{"compound": "Bi10Cu11Sb2S23", "space_group": "Pm", "method": "r2SCAN meta-GGA", "E_f [eV/atom]": -0.32}